Simulation summary

| crystal | space group | method | remark | orientationally averaged effective hole mass (harmonic average) [m0] |
|---|---|---|---|---|
| orthorhombic ZrSi$_2$O$_6$ | #21 | DFT-PBEsol | doubtful | 1.964 |